| Formula | Symmetry | Functional | Result |
|---|---|---|---|
| SrAg2Au10 | Fmmm | r2SCAN | electron occupation of the 4d subshell per silver atom 9.8; centroid of the occupied Ag 4d PDOS (EF = 0) -4.79 eV; electron occupation of the 5d subshell per gold atom 9.8; centroid of the occupied Au 5d PDOS (EF = 0) -4.16 eV |
| Ca2AgSn3 | Cm | r2SCAN | electron occupation of the 4d subshell per silver atom 9.8; centroid of the occupied Ag 4d PDOS (EF = 0) -5.24 eV; electron occupation of the 5s subshell per tin atom 1.6; centroid of the occupied Sn 5s PDOS (EF = 0) -7.49 eV; electron occupation of the 5p subshell per tin atom 3.2; centroid of the occupied Sn 5p PDOS (EF = 0) -2.78 eV |
| Mg5Bi | Pmmn | r2SCAN | electron occupation of the 6s subshell per bismuth atom 1.9; centroid of the occupied Bi 6s PDOS (EF = 0) -11.49 eV; electron occupation of the 6p subshell per bismuth atom 4.6; centroid of the occupied Bi 6p PDOS (EF = 0) -3.32 eV |
| AgPS₃ | C2/m | r2SCAN | electron occupation of the 4d subshell per silver atom 9.9; occupied Ag 4d band center relative to the valence band maximum -2.88 eV; electron occupation of the 3p subshell per phosphorus atom 2.8; electron occupation of the 3p subshell per sulfur atom 4.5; occupied S 3p band center relative to the valence band maximum -3.11 eV |
| CH5PO3N2 | P-1 | r2SCAN+rVV10 | electron occupation of the 2p subshell per carbon atom 2.3; occupied C 2p band center relative to the valence band maximum -5.32 eV; electron occupation of the 1s subshell per hydrogen atom 0.5; occupied H 1s band center relative to the valence band maximum -7.29 eV; electron occupation of the 3p subshell per phosphorus atom 1.4; occupied P 3p band center relative to the valence band maximum -5.30 eV |
| VPdAsO | P4/nmm | r2SCAN | electron occupation of the 3d subshell per vanadium atom 3.3; centroid of the occupied V 3d PDOS (EF = 0) -2.23 eV; electron occupation of the 4d subshell per palladium atom 9.2; centroid of the occupied Pd 4d PDOS (EF = 0) -3.66 eV; electron occupation of the 4s subshell per arsenic atom 1.8; centroid of the occupied As 4s PDOS (EF = 0) -11.14 eV |
| sodium indium neptunium bromide NaInNpBr₆ | P3̄1c | r2SCAN+U | electron occupation of the 4p subshell per bromine atom 5.3; occupied Br 4p band center relative to the valence band maximum -2.26 eV |
| C₄H₁₄F₂N₂O₁₀P₂U₂ | P1̄ | r2SCAN+rVV10 | electron occupation of the 5f subshell per uranium atom 2.6; occupied U 5f band center relative to the valence band maximum -1.54 eV; electron occupation of the 2p subshell per carbon atom 2.9; occupied C 2p band center relative to the valence band maximum -4.73 eV; electron occupation of the 3p subshell per phosphorus atom 1.4; occupied P 3p band center relative to the valence band maximum -4.96 eV |
| yttrium cobalt silicide YCo₃Si₂ | P6/mmm | r2SCAN | electron occupation of the 4d subshell per yttrium atom 2.3; centroid of the occupied Y 4d PDOS (EF = 0) -2.65 eV; electron occupation of the 3d subshell per cobalt atom 8.0; centroid of the occupied Co 3d PDOS (EF = 0) -1.80 eV; electron occupation of the 3p subshell per silicon atom 2.9; centroid of the occupied Si 3p PDOS (EF = 0) -4.12 eV |
| Sr3Pd | Pnma | r2SCAN | electron occupation of the 4d subshell per palladium atom 9.7; centroid of the occupied Pd 4d PDOS (EF = 0) -2.73 eV |
| thallium indium tin bromide TlInSn₂Br₆ | R3 | r2SCAN+rVV10 | electron occupation of the 6s subshell per thallium atom 2.0; occupied Tl 6s band center relative to the valence band maximum -3.87 eV; electron occupation of the 6p subshell per thallium atom 0.8; electron occupation of the 5s subshell per indium atom 1.9; occupied In 5s band center relative to the valence band maximum -2.12 eV; electron occupation of the 5p subshell per indium atom 0.8 |
| Pu2O2S | P-3m1 | r2SCAN | electron occupation of the 6d subshell per plutonium atom 1.3; occupied Pu 6d band center relative to the valence band maximum -4.76 eV; electron occupation of the 5f subshell per plutonium atom 5.2; occupied Pu 5f band center relative to the valence band maximum -0.94 eV; electron occupation of the 2p subshell per oxygen atom 4.7; occupied O 2p band center relative to the valence band maximum -4.76 eV |
| LaSeO₃F | P1̄ | r2SCAN | electron occupation of the 5d subshell per lanthanum atom 1.0; occupied La 5d band center relative to the valence band maximum -3.20 eV; electron occupation of the 4f subshell per lanthanum atom 0.2; occupied La 4f band center relative to the valence band maximum -2.31 eV; electron occupation of the 4p subshell per selenium atom 2.1; occupied Se 4p band center relative to the valence band maximum -4.51 eV |
| lanthanum nickel aluminum silicide La₂Ni₃AlSi₄ | P4̄m2 | r2SCAN | electron occupation of the 3p subshell per aluminum atom 2.2; centroid of the occupied Al 3p PDOS (EF = 0) -4.50 eV; electron occupation of the 3p subshell per silicon atom 3.0; centroid of the occupied Si 3p PDOS (EF = 0) -3.36 eV |
| BaMg4Cu | Pmma | r2SCAN | electron occupation of the 5p subshell per barium atom 6.0; centroid of the occupied Ba 5p PDOS (EF = 0) -13.99 eV; electron occupation of the 3d subshell per copper atom 9.9; centroid of the occupied Cu 3d PDOS (EF = 0) -3.13 eV |
| Mg₂GaAl intermetallic | P2₁/m | r2SCAN | electron occupation of the 4s subshell per gallium atom 1.4; centroid of the occupied Ga 4s PDOS (EF = 0) -6.54 eV; electron occupation of the 4p subshell per gallium atom 3.1; centroid of the occupied Ga 4p PDOS (EF = 0) -2.73 eV; electron occupation of the 3p subshell per aluminum atom 2.8; centroid of the occupied Al 3p PDOS (EF = 0) -2.75 eV |
| lead chromium fluoride Pb₂CrF₇ | P2₁/c | r2SCAN+U | electron occupation of the 2p subshell per fluorine atom 5.6; occupied F 2p band center relative to the valence band maximum -3.71 eV |
| NaIn(AsO4)F | C2/c | r2SCAN | electron occupation of the 5s subshell per indium atom 0.5; occupied In 5s band center relative to the valence band maximum -5.48 eV; electron occupation of the 5p subshell per indium atom 0.7; occupied In 5p band center relative to the valence band maximum -3.72 eV; electron occupation of the 4s subshell per arsenic atom 0.5; occupied As 4s band center relative to the valence band maximum -7.92 eV |
| Tl₃OCl | P6₃/mmc | r2SCAN+rVV10 | electron occupation of the 6s subshell per thallium atom 1.7; occupied Tl 6s band center relative to the valence band maximum -4.17 eV; electron occupation of the 6p subshell per thallium atom 0.8; occupied Tl 6p band center relative to the valence band maximum -3.40 eV; electron occupation of the 2p subshell per oxygen atom 4.9; occupied O 2p band center relative to the valence band maximum -2.27 eV |
| thallium europium tungsten oxide TlEuW₂O₈ | C2/c | r2SCAN | electron occupation of the 6s subshell per thallium atom 1.9; occupied Tl 6s band center relative to the valence band maximum -1.97 eV; electron occupation of the 6p subshell per thallium atom 0.4; occupied Tl 6p band center relative to the valence band maximum -2.91 eV; electron occupation of the 5d subshell per europium atom 1.1; occupied Eu 5d band center relative to the valence band maximum -3.05 eV |
| zirconium vanadium oxide Zr₉VO₂₀ | P1 | r2SCAN+U | electron occupation of the 4d subshell per zirconium atom 1.7; occupied Zr 4d band center relative to the valence band maximum -4.16 eV; electron occupation of the 3d subshell per vanadium atom 2.9; occupied V 3d band center relative to the valence band maximum -3.25 eV; electron occupation of the 2p subshell per oxygen atom 4.9; occupied O 2p band center relative to the valence band maximum -3.22 eV |
| lanthanum iron boride LaFe₁₂B₆ | R3̄m | r2SCAN | electron occupation of the 2p subshell per boron atom 2.8; centroid of the occupied B 2p PDOS (EF = 0) -4.13 eV |
| Ni₄Cu₄Ga intermetallic | I4/mmm | r2SCAN | electron occupation of the 4p subshell per gallium atom 2.7; centroid of the occupied Ga 4p PDOS (EF = 0) -4.43 eV |
| Pd4Pt3Cu | C2/m | r2SCAN | electron occupation of the 4d subshell per palladium atom 9.2; centroid of the occupied Pd 4d PDOS (EF = 0) -2.82 eV; electron occupation of the 5d subshell per platinum atom 9.0; centroid of the occupied Pt 5d PDOS (EF = 0) -3.10 eV; electron occupation of the 3d subshell per copper atom 9.7; centroid of the occupied Cu 3d PDOS (EF = 0) -2.12 eV |
| Ti4Ni3Ga | R-3m | r2SCAN | electron occupation of the 4p subshell per gallium atom 2.8; centroid of the occupied Ga 4p PDOS (EF = 0) -3.11 eV |
| lanthanum magnesium antimonide LaMg₈Sb₆ | R3̄ | r2SCAN+rVV10 | electron occupation of the 5d subshell per lanthanum atom 2.2; electron occupation of the 4f subshell per lanthanum atom 0.2; centroid of the occupied La 4f PDOS (EF = 0) -2.36 eV; electron occupation of the 5s subshell per antimony atom 1.7; centroid of the occupied Sb 5s PDOS (EF = 0) -10.14 eV; electron occupation of the 5p subshell per antimony atom 4.7 |
| lanthanum yttrium phosphide La₂YP₂ | P4/mbm | r2SCAN+rVV10 | electron occupation of the 5d subshell per lanthanum atom 2.2; electron occupation of the 4f subshell per lanthanum atom 0.2; centroid of the occupied La 4f PDOS (EF = 0) -2.18 eV; electron occupation of the 4d subshell per yttrium atom 1.9; centroid of the occupied Y 4d PDOS (EF = 0) -2.07 eV; electron occupation of the 3p subshell per phosphorus atom 3.8 |
| Eu2Cu6P5 | I4/mmm | r2SCAN | electron occupation of the 5d subshell per europium atom 2.0; electron occupation of the 4f subshell per europium atom 6.8; centroid of the occupied Eu 4f PDOS (EF = 0) -0.49 eV; electron occupation of the 3d subshell per copper atom 9.7; centroid of the occupied Cu 3d PDOS (EF = 0) -3.66 eV; electron occupation of the 3p subshell per phosphorus atom 3.9 |
| rubidium potassium thallium chloride RbKTlCl₃ | P2₁/m | r2SCAN+rVV10 | electron occupation of the 4p subshell per rubidium atom 6.0; occupied Rb 4p band center relative to the valence band maximum -9.09 eV; electron occupation of the 3p subshell per potassium atom 6.0; occupied K 3p band center relative to the valence band maximum -11.87 eV; electron occupation of the 6s subshell per thallium atom 1.9; occupied Tl 6s band center relative to the valence band maximum -3.24 eV |
| copper scandium tin selenide CuScSnSe₃ | Cmcm | r2SCAN | electron occupation of the 4p subshell per selenium atom 4.7; occupied Se 4p band center relative to the valence band maximum -3.10 eV |
| C4H16ClI5N8S4 | P21/c | r2SCAN+rVV10 | electron occupation of the 3p subshell per sulfur atom 3.8; occupied S 3p band center relative to the valence band maximum -4.13 eV; electron occupation of the 5p subshell per iodine atom 5.4; occupied I 5p band center relative to the valence band maximum -0.94 eV; electron occupation of the 3p subshell per chlorine atom 5.6; occupied Cl 3p band center relative to the valence band maximum -1.82 eV |
| SrCaPt₂Sn₄ intermetallic | Amm2 | r2SCAN | electron occupation of the 5d subshell per platinum atom 9.1; centroid of the occupied Pt 5d PDOS (EF = 0) -3.73 eV; electron occupation of the 5s subshell per tin atom 1.6; centroid of the occupied Sn 5s PDOS (EF = 0) -7.51 eV; electron occupation of the 5p subshell per tin atom 2.9; centroid of the occupied Sn 5p PDOS (EF = 0) -3.21 eV |